Computed values

- cubic molybdenum (Mo) in Im-3m, #229, interstitial-interstitial B–O complex, supercell size: 108 sites: PBEsol on rescaled r²SCAN geometries (remark: not checked against measurements; the interaction reaches far, so further shells and periodic images may matter) binding energy of the lowest-energy configuration found (positive = attractive) 0.513 eV
- Ta3N5 in non-crystalline form, one Ar atom, at one cell's bottleneck, in a ring of 5 Ta and 5 N atoms, centred 1.78 Å from the nearest atom of the undisturbed glass, closest contact Ar to N 2.44 Å, at the transition state: r²SCAN+rVV10 (remark: a learned potential made the glass; bonds of the glass change; a lower path may be missing) QTAIM charge of Ar -0.06 e, maximum atomic displacement of the glass 1.58 Å, strain energy stored in the glass 3.05 eV, strain energy remaining after removal of the gas 0.22 eV
- OH-covered wurtzite ZnO(0001) with 5.6 bridging OH groups per nm², reaction O-InMe(dmp)* + H2O → O-In(OH)(dmp)* + CH4 (co-reactant's ligand exchange; following O-H* + InMe2(dmp) → O-InMe(dmp)* + CH4; the grafted In is bonded to one O and one OH of the surface; dmp = 3-dimethylaminopropyl), 1.08 nm² slab cell: HSE06-D3(BJ)//r²SCAN+rVV10 (remark: not checked against measurements; the polar slab has an unscreened field; the reference surface relaxed to a lower form) energy of adsorption before reaction, with negative values for bound states -1.02 eV, reaction energy at the most stable site found, from separated reactants to separated products -0.72 eV
- near-interface V_Si in a SiO2/Si0.75Ge0.25(001) stack (Si0.75Ge0.25 strained to Si), distance 2.2 Å into Si0.75Ge0.25 from interface 1, 1 Ge + 3 Si coordinated site, EF at VBM of Si0.75Ge0.25, elemental Si reference: HISS (remark: one site in one model; includes a wider rearrangement of the stack; the carrier is trapped on other atoms nearby; its rebonding leaves an atom further out short of a bond; not converged with the cell's size; not checked against measurements) formation energy of the defect with charge q = -1 3.34 eV